Task: estimate the r²SCAN result for Li2CoF4 [P1, #1] (remark: the magnetic order is undecided).
Answer: largest atomic magnetic moment 2.58 μB, saturation magnetization 0.24 T and ferromagnetic stabilization energy relative to the lowest competing magnetic order -8 meV per magnetic atom

Task: estimate the r²SCAN result for Nb2FeSi2 [C2/m, #12].
Answer: largest atomic magnetic moment 1.15 μB, saturation magnetization 0.00 T, magnitude of the spin polarization at the Fermi level 0.0 % and ferromagnetic stabilization energy relative to the lowest competing magnetic order -31 meV per magnetic atom

Task: estimate the r²SCAN+U result for RbAgTiF7 [P2_1, #4].
Answer: largest atomic magnetic moment 0.40 μB, saturation magnetization 0.00 T and ferromagnetic stabilization energy relative to the lowest competing magnetic order -54 meV per magnetic atom

Q: What does r²SCAN give for MnFeAl2 [Pmmm, #47]?
A: The largest atomic magnetic moment is 3.29 μB and the magnitude of the spin polarization at the Fermi level is 0.0 %.

Q: What does r²SCAN give for Y3Mn3Ga2Ge [P-62m, #189]?
A: The largest atomic magnetic moment is 3.97 μB, the saturation magnetization is 0.00 T, the magnitude of the spin polarization at the Fermi level is 0.0 % and the ferromagnetic stabilization energy relative to the lowest competing magnetic order is -150 meV per magnetic atom.

Task: estimate the r²SCAN result for Mn4WN5 [I-4, #82].
Answer: largest atomic magnetic moment 3.35 μB, saturation magnetization 0.00 T, magnitude of the spin polarization at the Fermi level 0.0 % and ferromagnetic stabilization energy relative to the lowest competing magnetic order -333.8 meV per magnetic atom

Task: estimate the r²SCAN result for tetragonal Ba2CoSi2O7 (remark: the magnetic order is undecided).
Answer: largest atomic magnetic moment 2.48 μB, saturation magnetization 0.00 T and ferromagnetic stabilization energy relative to the lowest competing magnetic order -6 meV per magnetic atom

Q: What does r²SCAN+U+rVV10 give for Mg3NiO4 [Pm-3m, #221]?
A: The largest atomic magnetic moment is 1.64 μB, the saturation magnetization is 0.00 T and the ferromagnetic stabilization energy relative to the lowest competing magnetic order is -141 meV per magnetic atom.

Task: estimate the r²SCAN+U result for Fe3SbAs2O12 [I4_1md, #109].
Answer: largest atomic magnetic moment 3.99 μB, saturation magnetization 0.00 T and ferromagnetic stabilization energy relative to the lowest competing magnetic order -98 meV per magnetic atom

Q: What does r²SCAN give for LaMnZnGe2 [I-4m2, #119]?
A: The largest atomic magnetic moment is 3.70 μB, the saturation magnetization is 0.43 T, the magnitude of the spin polarization at the Fermi level is 9 % and the ferromagnetic stabilization energy relative to the lowest competing magnetic order is 5.8 meV per magnetic atom.

Task: estimate the r²SCAN result for Na3Mn2FeSb3 [Cmme, #67].
Answer: largest atomic magnetic moment 4.22 μB, saturation magnetization 0.00 T and ferromagnetic stabilization energy relative to the lowest competing magnetic order -184.7 meV per magnetic atom

Q: What does GGA-PBE give for SrCa2FeTe4Cl [I4/mcm, #140]?
A: The largest atomic magnetic moment is 3.30 μB, the saturation magnetization is 0.00 T and the ferromagnetic stabilization energy relative to the lowest competing magnetic order is -91 meV per magnetic atom.